Simulation summary

| Formula | Space group | Method | Remark | Highest-frequency Γ mode without LO–TO splitting [cm⁻¹] |
|---|---|---|---|---|
| Bi1 In1 Se3 | R3m | r2SCAN meta-GGA | without LO-TO splitting | 193 |
| LiCaLaSe3 | Imm2 | r²SCAN+rVV10 | without LO-TO splitting | 208 |
| Ac1 Cu1 Se3 Sn1 | Cmcm | r²SCAN+rVV10 | without LO-TO splitting | 175 |
| sodium hexafluoroantimonate (NaSbF₆) | R3̄ | r2SCAN meta-GGA | without LO-TO splitting | 653 |